Computed values

We ran r²SCAN on BaSrAl₂Ge₂ [P3̄m1] and found that its interband ε2 (0.5 eV) is 13, its interband ε2 (0.75 eV) is 11, its interband ε2 (1 eV) is 8.4, its interband ε2 (1.25 eV) is 5.8, its interband ε2 (1.5 eV) is 5.3 and its interband ε2 (2 eV) is 10.
We ran r2SCAN+rVV10 on NaCl-type TbBi and found that its interband ε2 (0.5 eV) is 6.8, its interband ε2 (0.75 eV) is 2.8, its interband ε2 (1 eV) is 14, its interband ε2 (1.25 eV) is 16, its interband ε2 (1.5 eV) is 14 and its interband ε2 (2 eV) is 13.
When CaRhSn₂ [Cmcm] is calculated with r²SCAN, the interband ε2 (0.5 eV) is 53, the interband ε2 (0.75 eV) is 26, the interband ε2 (1 eV) is 22, the interband ε2 (1.25 eV) is 21, the interband ε2 (1.5 eV) is 16 and the interband ε2 (2 eV) is 13.
When BaPt₂In₅ [Immm] is calculated with r²SCAN, the interband ε2 (0.5 eV) is 25, the interband ε2 (0.75 eV) is 35, the interband ε2 (1 eV) is 38, the interband ε2 (1.25 eV) is 38, the interband ε2 (1.5 eV) is 42 and the interband ε2 (2 eV) is 19.
When Ca₂NiRhSn₄ [Amm2] is calculated with r²SCAN, the interband ε2 (0.5 eV) is 42, the interband ε2 (0.75 eV) is 23, the interband ε2 (1 eV) is 24, the interband ε2 (1.25 eV) is 22, the interband ε2 (1.5 eV) is 17 and the interband ε2 (2 eV) is 15.
We ran r²SCAN on Hf₄PN₃ [P6₃/mmc] and found that its interband ε2 (3 eV) is 5.4 and its interband ε2 (5 eV) is 5.8.
We ran r²SCAN on Pt₇GaGe₂ [I4/mmm] and found that its interband ε2 (3 eV) is 14 and its interband ε2 (5 eV) is 7.4.
When Sr₂NiRhIn₄ [Amm2] is calculated with r²SCAN, the interband ε2 (3 eV) is 12 and the interband ε2 (5 eV) is 5.4.
When Hf₃RhSi₃ [Cmcm] is calculated with r²SCAN, the interband ε2 (3 eV) is 13 and the interband ε2 (5 eV) is 10.
When TiMo₃Ga₂C₂ [P3m1] is calculated with r²SCAN, the interband ε2 (0.5 eV) is 39, the interband ε2 (0.75 eV) is 34, the interband ε2 (1 eV) is 36, the interband ε2 (1.25 eV) is 26, the interband ε2 (1.5 eV) is 25 and the interband ε2 (2 eV) is 17.
We ran r²SCAN on BaSrZn4 [Immm] and found that its interband ε2 (0.5 eV) is 78, its interband ε2 (0.75 eV) is 40, its interband ε2 (1 eV) is 31, its interband ε2 (1.25 eV) is 22, its interband ε2 (1.5 eV) is 15 and its interband ε2 (2 eV) is 7.4.
When AgInBi [F4̄3m] is calculated with r2SCAN+rVV10, the interband ε2 (0.5 eV) is 25, the interband ε2 (0.75 eV) is 26, the interband ε2 (1 eV) is 29, the interband ε2 (1.25 eV) is 51, the interband ε2 (1.5 eV) is 25 and the interband ε2 (2 eV) is 12.
We ran r2SCAN+rVV10 on La2Y2CSb2 [I4/mmm] and found that its interband ε2 (3 eV) is 9.8 and its interband ε2 (5 eV) is 10.
We ran r2SCAN+rVV10 on Ba₂La₃S₆ [C2/m] and found that its interband ε2 (3 eV) is 0.23 and its interband ε2 (5 eV) is 4.9.
We ran r²SCAN on AgMnCr₄S₈ [F4̄3m] and found that its interband ε2 (3 eV) is 7.0 and its interband ε2 (5 eV) is 6.5.
When Hf₂ZrIn [I4/mmm] is calculated with r²SCAN, the interband ε2 (3 eV) is 12 and the interband ε2 (5 eV) is 8.2.